First-principles data

Task: estimate the HSE06 result for Al₉Bi₂CaSb₇Te in R3m.
Answer: computed Eg 1.3 eV

Q: What does r2SCAN give for Os₂Si₃ in Pbcn?
A: The computed Eg is 0.9 eV.
When it is measured, the band gap is 2.3 eV (Ru2Si3 type, orthorhombic, 300 K, direct).

Q: What does HSE06 give for In3GaO6 in R3?
A: The computed Eg is 3.1 eV.

Q: What does HSE06 give for BeAu2SiSe4 in I-4?
A: The computed Eg is 1.3 eV.

Q: What does HSE06 give for Al4O2(BO4)(BO3) in Cmc21?
A: The computed Eg is 6.8 eV.

Task: estimate the DD-r2SCANH with spin-orbit coupling result for As₄S₃ in R3.
Answer: computed Eg 3.3 eV

Task: estimate the HSE06 result for BaKMoO₆Y in F-43m.
Answer: computed Eg 3.2 eV

Q: What does r2SCAN+rVV10 give for Cd₃Sn in P6₃/mmc?
A: The computed Eg is 0.0 eV.

Q: What does HSE06 give for AsS₂ in P2₁?
A: The computed Eg is 2.1 eV.

Q: What does PBE0 give for Al₆O₁₉P₄ in C2?
A: The computed Eg is 7.6 eV.

Q: What does HSE06 give for Ba₂BrIK₄Se₆Y₂ in Pm?
A: The computed Eg is 2.9 eV.

Task: estimate the HSE06 result for AgAsCuP₃ in P2₁/c.
Answer: computed Eg 0.8 eV

Task: estimate the HSE06 result for Ag₂SiTe₄Zn in I-4.
Answer: computed Eg 1.5 eV

Task: estimate the HSE06 result for B₂C₄ClF₂₇OSSi in P1.
Answer: computed Eg 6.2 eV

Task: estimate the optB86b-vdW result for BiF₃H₈N₂PbTe₂ in R3m.
Answer: computed Eg 1.3 eV

Q: What does HSE06 give for B₁₆Mg₄OsRu₃ in Pm?
A: The computed Eg is 0.0 eV.

Q: What does r2SCAN+rVV10 give for Cu₂RbTe₄V in Ama2?
A: The computed Eg is 0.6 eV.

Q: What does r2SCAN give for Ti3TaRe4 in Im-3m?
A: The computed Eg is 0.0 eV.

Q: What does HSE06 give for Cr₂FO₃ in Amm2?
A: The computed Eg is 0.0 eV.

Q: What does PBE0 give for AlF₄In in Ima2?
A: The computed Eg is 3.8 eV.

Q: What does HSE06 give for WTe7O24 in P-1?
A: The computed Eg is 3.2 eV.

Task: estimate the r2SCAN+U+rVV10 result for NiO₃Sr in R32.
Answer: computed Eg 0.9 eV

Q: What does r2SCAN+rVV10 give for AlGaN₂ in Pmc2₁?
A: The computed Eg is 3.6 eV.

Task: estimate the HSE06 result for ZnMn2WN4 in I-42m.
Answer: computed Eg 2.4 eV

Q: What does HSE06 give for Te2Se4 in P-1?
A: The computed Eg is 1.3 eV.

Q: What does HSE06 give for Cs₂HfTe₄Zn in C2/c?
A: The computed Eg is 2.1 eV.

Task: estimate the r2SCAN+rVV10 result for BF₆P in P2₁3.
Answer: computed Eg 6.5 eV

Q: What does r2SCAN give for In₃Mo₂S₄Sn₃ in P3m1?
A: The computed Eg is 0.0 eV.

Task: estimate the r2SCAN result for Li2La2Pr4Ga in I4mm (remark: 4f levels left out).
Answer: computed Eg 0.0 eV

Task: estimate the HSE06 result for BaMn₂OTe₂ in Pmmn.
Answer: computed Eg 2.9 eV

Task: estimate the r2SCAN result for MnV4S8 in F-43m.
Answer: computed Eg 0.4 eV

Task: estimate the r2SCAN result for O₄RhSb in Cmmm.
Answer: computed Eg 0.0 eV